Simulation summary

compound & symmetry & case & theory & remark & result \\
\hline
trigonal La2SeS2 & P-3m1, trigonal & (01-11)-oriented surface & r²SCAN+rVV10 & - & surface energy 0.61 J/m2 \\
orthorhombic LaNi2Zn5 & Immm, orthorhombic & - & r²SCAN & - & plasma energy in r2SCAN 5.09 eV; resistivity at 300 K of a square wire 8 nm wide in r2SCAN 24.8 μΩ cm; phonon-limited resistivity at 77 K by Ziman's formula 3.92 μΩ cm; Drude lifetime of the electrons at 300 K in r2SCAN 9.2 fs; rise of the phonon-limited resistivity with temperature at 300 K in r2SCAN 0.350 % per K; ratio of the highest to the lowest resistivity by direction in r2SCAN 1.92 \\
orthorhombic CuCdAlTe3 & C2221, orthorhombic & temperature: 300 & r²SCAN & - & lattice thermal conductivity along c at 300 K by the Boltzmann equation in r2SCAN 4.94 W/(m K) \\
RbNaCoO3 & C2/c & - & r²SCAN+U & without scattering by spins & lattice thermal conductivity along a at 300 K by the Boltzmann equation in r2SCAN+U 3.30 W/(m K); lattice thermal conductivity along b at 300 K by the Boltzmann equation in r2SCAN+U 2.41 W/(m K); lattice thermal conductivity along c at 300 K by the Boltzmann equation in r2SCAN+U 6.08 W/(m K); lattice thermal conductivity in its best direction at 300 K by the Boltzmann equation in r2SCAN+U 6.37 W/(m K); mean lattice thermal conductivity with one isotope of each element at 300 K by the Boltzmann equation in r2SCAN+U 3.88 W/(m K) \\
tetragonal Y5GaTe4 & I4/m, tetragonal & (110)-oriented surface & r²SCAN+rVV10 & - & work function 3.02 eV \\
Zr4CN3 & R-3m & - & r²SCAN & - & phonon-limited resistivity at 300 K along the best direction in r2SCAN, with any correction for spin-orbit coupling 15.68 μΩ cm \\
Ti3TlN & Pm-3m & - & r²SCAN & - & volume 14.9 Å³/atom \\
tetragonal Na2HgSnSe4 & I-4, tetragonal & wavelength: 470, thickness: 500, diameter: 20, bias: 1.2, gap: HSE06, bands: semilocal, electron mobility: 150 & HSE06, with r²SCAN's spin-orbit correction & with an input set by hand & calculated band gap in the photodiode 1.88 eV \\